At the GFN1-xTB (tight binding) level, rhombohedral ordered PbSe₀.₅Te₀.₅ (No. 166) (biaxial ε_∥ = +2%, (0001) plane) shows an energy difference ΔE with respect to the unstrained lattice of 5.597 meV/atom and an average in-plane stress (tensile positive) of 1.631 GPa.
At the MACE-MPA-0 (machine-learned potential) level, TmYAg2 (Fm-3m) (-1.5% biaxial strain in the (111) plane) shows an energy difference ΔE with respect to the unstrained lattice of 4.318 meV/atom and an average in-plane stress (tensile positive) of -1.989 GPa.
At the PBEsol level, orthorhombic AlGa₂N₃ (No. 44) (biaxial ε_∥ = +0.5%, (001) plane) shows an energy difference ΔE with respect to the unstrained lattice of 0.427 meV/atom and an average in-plane stress (tensile positive) of 1.287 GPa.
According to MACE-MPA-0 (machine-learned potential), TaNiAl2 (I-4m2) (-3% uniaxial strain along [001]) has an energy difference ΔE with respect to the unstrained lattice of 4.797 meV/atom and a uniaxial stress σ (positive in tension) of -3.331 GPa.
At the PBEsol level, Nb3AsP2 (Cm) (-1% biaxial strain in the (010) plane) shows an energy difference ΔE with respect to the unstrained lattice of 2.921 meV/atom and an average in-plane stress (tensile positive) of -2.864 GPa.
According to PBE+D3(BJ), monoclinic In₂SbAsSeTe₅ (No. 6) (biaxial ε_∥ = +2%, (001) plane) has an energy difference ΔE with respect to the unstrained lattice of 4.368 meV/atom and an average in-plane stress (tensile positive) of 1.180 GPa.
At the PET-MAD-S 1.6 (machine-learned potential) level, orthorhombic Hf₃MoN₄ (No. 31) (+2.4% strain applied along the [001] axis) shows an energy difference ΔE with respect to the unstrained lattice of 8.847 meV/atom and a uniaxial stress σ (positive in tension) of 10.46 GPa.
According to PET-OMat-S (machine-learned potential), W2Mo2GeSi7 (P4mm) (-2.4% biaxial strain in the (001) plane) has an energy difference ΔE with respect to the unstrained lattice of 23.09 meV/atom and an average in-plane stress (tensile positive) of -11.49 GPa.
According to PET-OMAD-S (machine-learned potential), orthorhombic ordered PtGe₀.₅Si₀.₅ (No. 51) (under biaxial strain of +2% in the (001) plane, other dimensions fixed) has an energy difference ΔE with respect to the unstrained lattice of 12.95 meV/atom and an average in-plane stress (tensile positive) of 6.530 GPa.
At the PBEsol level, a sheet of CdZnF4 (+3.6% uniaxial strain along a shortest lattice vector, other dimensions held) shows an energy difference ΔE with respect to the unstrained lattice of 5.163 meV/atom and a uniaxial stress as force per unit width (positive for tension) of 1.581 N/m.
At the PET-OMat-S (machine-learned potential) level, tetragonal ordered Co₂Hf₀.₅Zr₀.₅Si₂ (No. 123) (+1.2% strain applied along the [110] axis) shows an energy difference ΔE with respect to the unstrained lattice of 1.652 meV/atom and a uniaxial stress σ (positive in tension) of 3.240 GPa.
At the MACE-MPA-0 (machine-learned potential) level, orthorhombic ordered Ta₀.₅Nb₀.₅P (No. 44) (+1% strain applied along the [010] axis) shows an energy difference ΔE with respect to the unstrained lattice of 1.419 meV/atom and a uniaxial stress σ (positive in tension) of 2.921 GPa.